{"compound": "MoPt5Cu4", "space_group": "P4/mmm", "method": "DFT-PBEsol", "single-crystal elastic constant C33 [GPa]": 274.1, "single-crystal elastic constant C44 [GPa]": 119.8, "VRH Poisson's ratio": 0.329, "isotropic aggregate VP [km s⁻¹]": 4.699, "transverse acoustic velocity vT in polycrystalline form [km s⁻¹]": 2.372, "Debye characteristic temperature from elastic data [K]": 331.8}
{"compound": "Y2Pt4GeSi3", "space_group": "P-4m2", "system": "neutral Y-on-Pt antisite (site 1 of 3), 30-atom cell", "method": "SCAN+rVV10", "density of states N(E) averaged over approximately EF ± 0.4 eV [states/eV per atom]": 0.371}